First-principles data

When AgCu4Al5 [No. 8] is calculated with PBEsol, the lattice constant a is 12.19 Å, the lattice constant b is 4.098 Å, the lattice constant c is 6.951 Å, the density is 5.768 g/cm³, the mean distance to the nearest neighbour is 2.470 Å and the β of the conventional cell is 124.5 °.

When a film, in (010) orientation, of CoFe (about 10 Å thick ({110} on the underlying cubic axes)) is calculated with PBE, the lattice constant a is 2.825 Å, the lattice constant b is 3.997 Å, the mean distance to the nearest neighbour is 2.423 Å and the height between the outermost atoms is 8.200 Å.